aqueous Ge(OGeH$_3$)(OH)$_2$-OGeH$_3$ + HF reaction (Ge–O cleavage, GeO$_2$ cluster model), explicit solvation by 3 further H2O, 1 mol dm⁻³ etchant, by an associative mechanism | PBE0-D3(BJ)/SMD//B3LYP-D4 (remark: this method missed its lab check) | Gibbs energy of activation at 25 °C taken as the largest increase from the reactants or any preceding minimum 43.1 kJ/mol | decadic logarithm of the Eyring–Polanyi rate per bond in s⁻¹ at 25 °C with etchant at 1 mol dm⁻³ 5.2
a-InZnO (In:Zn = 1:3), Zn atom (bonded to 4 O at 1.90 to 2.18 Å), defect-free, melt-quenched sample 3 | LAK on r²SCAN geometries (remark: such values missed their lab check; a learned potential made the glass) | ⁶⁷Zn quadrupolar coupling constant C_Q 28.6 MHz
an isolated pair of neutral O and Se atoms, lowest electronic state found, relative to the separate atoms | scalar-relativistic MP2 (remark: not checked against measurements) | interaction energy at a separation of 0.45 Å 763.5 eV | interaction energy at a separation of 0.5 Å 560.4 eV | interaction energy at a separation of 0.6 Å 321.4 eV | interaction energy at a separation of 0.7 Å 193.6 eV | interaction energy at a separation of 0.8 Å 114.1 eV | interaction energy at a separation of 0.9 Å 64.19 eV
N occupying one C site near the interface between (11$\bar{2}$0)-oriented 4H-SiC and its SiO$_2$ overlayer, Δz = 2.4 Å into 4H-SiC from interface 1 | r²SCAN (remark: one site in one model; the same calculation in HSE06 missed its lab check) | thermodynamic transition level ε(+1/0) relative to the 4H-SiC valence band maximum 1.05 eV | thermodynamic transition level ε(0/-1) relative to the 4H-SiC valence band maximum 1.61 eV